Crystal & Case & Theory & Remark & Result \\
\hline
Q³ α-cristobalite SiO$_2$(101) surface (4.9 SiOH nm⁻²) & band of the O-C stretch of CH3 bonded to O (mixed with the bend of CH bonded to two C and Hf; 2 modes per cell) at the reacting site after the step O-H* + Hf(MeCp)2Me(OMe) → O-Hf(MeCp)2(OMe)* + CH4, 1.6 nm² supercell & rev-vdW-DF2 & the product may have lower forms & mean internuclear distance r of the bonds taking part in the stretch 1.427 Å \\
an extra Mo atom in amorphous GeS2 & charge 0, mean over cells & DD-PBE0 on r2SCAN geometries & not checked against measurements; a learned potential made the glass; a saddle is unconfirmed; the guest binds to a flaw of the glass in some cells; a lower path may be missing & energy barrier to migrate 10 Å from the most stable site 2.78 eV \\